Calculated properties

A sheet of In2TeS was studied in r2SCAN meta-GGA (remark: doubtful: it includes the strain energy of another functional's geometry), where its enthalpy of mixing from the two-dimensional end members InS and InTe of the same structure type equals 4.942 meV atom⁻¹.